| crystal | symmetry | method | volume [Å³ per atom] |
|---|---|---|---|
| Mn2IrGa | F-43m | OFR2 | 13 |